DFT results

The recoil ejection of WCl from the surface of clean W(110) surface after addition of 1.2 Cl/nm² (WCl kicked as a unit along the outward surface normal, shared ligands included, bound by 10 W-W and 2 Cl-W bonds, W 1.91 Å below the topmost atom, 0.85 nm² supercell, T = 0 K, one 11.95 eV recoil trajectory) was studied in r2SCAN molecular dynamics, where its rise of the WCl (at 16.49 fs) equals 0.520 Å, its rise of the WCl (at 34.4 fs) equals 1.04 Å, its rise of the WCl (at 53.82 fs) equals 1.55 Å, its rise of the WCl (at 74.73 fs) equals 2.03 Å, its rise of the WCl (at 100.56 fs) equals 2.52 Å and its rise of the WCl (at 135.76 fs) equals 3.06 Å.